compound  system  method  remark  oxygen-17 quadrupolar coupling C_Q [MHz]
low-density amorphous structure of InGaZnO$_{4}$ at 4.75 grams per cubic centimetre  O atom (bonded to 3 In and 1 Zn; 3.39 Å from the defect) at interstitial H (charge -1; as a hydroxyl; nearest metals Zn at 2.4 Å, In at 2.7 Å, In at 2.8 Å, Zn at 2.9 Å and In at 2.9 Å)  HSE06 on r²SCAN geometries  such values missed their lab check; a learned potential made the glass; metals trap two of the electrons, and in HSE06 such forms are almost never as stable as charge +1; includes a lasting rearrangement of the glass  -2.73